With r²SCAN, we obtain for a neutral aluminum-on-rhodium antisite in RhCo3Al4 (space group P4/mmm, tetragonal) (relative to the pure elements, supercell of 32 atoms) (remark: doubtful: the run may have ended in a false, metastable or unconverged electronic or spin state) an E_form of 2.17 eV.
With HSE, we obtain for the (100) surface plane of Rb2AsOF5 (space group I4mm, tetragonal) (thickness t = 11.8 Å) a conduction band minimum below the vacuum level of 1.93 eV.
With WC, we obtain for the (10-11) surface plane of CaAg2S2 (space group P-3m1, trigonal) (thickness t = 9.5 Å) an ionization potential of 4.71 eV.
With LDA, we obtain for platinum on the manganese site in B2 NiMn (substituted fraction x = 1/16) a density of states within about 0.4 eV of the Fermi energy of 0.908 states/eV per atom, a degree of spin polarisation around E_F of -21.46 %, a net magnetic moment of the simulation cell (spin only) of 64.98 μ_B and a maximum local spin moment of 3.409 μ_B.
Calculations on aluminum on the zinc site (site 1 of 3) in RhPd4Zn5 (space group P4/mmm, tetragonal) (substituted fraction x = 1/20) with GGA-PBEsol yield a density of states within about 0.4 eV of the Fermi energy of 0.290 states/eV per atom.
With HSE, we obtain for In substituting for Zn in ScHfRhZn (space group P4mm) (1 in 8) (remark: doubtful: the cells may differ in a second way, such as a distortion that only some of them made, so their differences needn't come from the stated change) a density of states within about 0.4 eV of the Fermi energy of 0.441 states/eV per atom.
With DD-PBE0, we obtain for a neutral oxygen monovacancy (site 2 of 2) in LiCO2 (space group P21/c, monoclinic) (simulation box of 32 atoms) a calculated energy gap between occupied and unoccupied states of 5.502 eV.
With HSE06+D3(BJ), we obtain for a neutral Ge vacancy (site 1 of 2) in GeC (space group P2/m) (32-atom cell) a calculated largest eigenvalue gap in the neighborhood of the Fermi level of 0.430 eV and a calculated energy gap between occupied and unoccupied states of 0.430 eV.
Calculations on lithium on the copper site in Ag5Cu (space group Amm2, orthorhombic) (substituted fraction x = 1/6) with MACE-MPA-0 (machine-learned potential) yield a substitution energy E_sub of -0.89 eV.
With GGA-PBEsol, we obtain for the (10-11) surface plane of Nb2Co3Zn2 (space group R-3m, rhombohedral) (thickness t = 10.7 Å) a total magnetic moment per atom of 0.00 μB/atom.
With PET-OMAD-S (machine-learned potential), we obtain for Se substituting for S (next to 1 Ca and 3 Mo) in CaMo6S8 (space group R-3) (1 in 16) a substitution energy E_sub of 0.61 eV.
Calculations on the (100) surface plane of Y3PSb2 (space group I4/mmm, tetragonal) (thickness t = 10.5 Å) with GGA-PBEsol yield a WF of 3.95 eV.